First-principles data

Ti3VGe2C2 (space group P3m1) was studied in DFT (r2SCAN), where its ħω_p equals 4.29 eV, its rms electron group velocity at E_F equals 4.54 ×10⁵ m/s, its ρ_0λ product equals 13.0 ×10⁻¹⁶ Ω m², its lowest plasma frequency ω_p equals 3.24 eV, its largest intraband plasma frequency equals 4.73 eV and its product of resistivity and electron mean free path along the most favourable axis equals 10.8 ×10⁻¹⁶ Ω m².
Within r²SCAN+rVV10, the vanadium tungsten selenide V2WSe6 (space group C2/m) is found to have a ħω_p of 1.14 eV, an rms electron group velocity at E_F of 2.05 ×10⁵ m/s, a ρ_0λ product of 84.1 ×10⁻¹⁶ Ω m², a lowest plasma frequency ω_p of 0.37 eV, a largest intraband plasma frequency of 1.56 eV and a product of resistivity and electron mean free path along the most favourable axis of 47.0 ×10⁻¹⁶ Ω m².